First-principles data

K2GeClBr3 (Immm) | DFT (r2SCAN) | conduction-band effective mass 0.17 mₑ
Na2KSbO4 (I-42m) | hybrid DFT (HSE06) | conduction-band effective mass 0.47 mₑ
Rb5AgO2Te (P4/mmm) | DFT-PBEsol | conduction-band effective mass 0.48 mₑ
Ga5P2As2Sb (Imm2) | DFT (r2SCAN) | conduction-band effective mass 0.09 mₑ
Zr2Ta3Nb3O12 (P1) | DFT-PBEsol (remark: doubtful: two programs disagree under PBEsol) | conduction-band effective mass 2.34 mₑ
CsRbTe2 (Pmc21) | DFT (LDA) (remark: doubtful: it relaxed to a cell whose proportions differ from the given one's by over 8%) | conduction-band effective mass 0.49 mₑ
CdZnPbBeS4 (I-4) | DFT-PBEsol | conduction-band effective mass 0.51 mₑ
ScInAl2N4 (scandium indium aluminum nitride) (P2/m) | MS2 (remark: doubtful) | conduction-band effective mass 0.57 mₑ
Ga4AlAs2P3 (Imm2) | hybrid DFT (HSE06) | conduction-band effective mass 0.33 mₑ
ZnZrO3 (zinc zirconium oxide) (Pnma) | r2SCAN+D3(BJ)-ATM | conduction-band effective mass 0.44 mₑ
SrAlGaTe4 (strontium aluminum gallium telluride) (I222) | DFT (r2SCAN) | conduction-band effective mass 0.27 mₑ
CsAcSSe (R3m) | DFT-PBEsol | conduction-band effective mass 0.56 mₑ